{"formula": "La2(HPO3)3·H2O", "sg": "C2/c", "case": "(100) surface, ending in HO over H, from the bulk band edges", "xc": "HSE06 hybrid DFT", "ionization potential (IP) [eV]": 8.58}